First-principles data

Sc<sub>2</sub>S<sub>3</sub> (space group P-3m1)
functional: GLLB-SC
mean electron mass: 0.70 m_e

Y<sub>2</sub>Se<sub>2</sub>Te (space group Immm)
functional: DFT-PBEsol
mean electron mass: 0.35 m_e